First-principles data

* O6PbSrTi2 [#123], at 5 GPa: WC (remark: doubtful) m_e* 0.60 m₀
* Au3NaSe2 [#164]: vdW-DF-cx V/N 25.2 Å3/atom
* Ge2PbSn [#25]: PBE N(E) within ~0.2 eV of E_F 0.183 states/eV per atom, average band velocity magnitude at E_F 5.711 10⁵ m/s
* Ga5N6Y [#164], on the lattice of YSc5N6: r2SCAN calculated E_g^dir 0.651 eV